Within rVV10, HfTe2Se [Pm] is found to have a density of 7.440 g/cm³, a mean distance to the nearest neighbour of 2.819 Å, a lattice constant a of 5.910 Å, a lattice constant b of 3.855 Å, a lattice constant c of 10.13 Å and a β of the conventional cell of 97.63 °.